First-principles data

r2SCAN+rVV10 run on Bi2MgF12 [P-1] finished: B/G ratio = 1.40, P-wave velocity VP = 3.11 km s⁻¹, transverse speed of sound = 1.88 km s⁻¹, Debye velocity = 2.08 km s⁻¹, Debye temperature θD = 262 K, amorphous limit of the lattice thermal conductivity = 0.68 W/m-K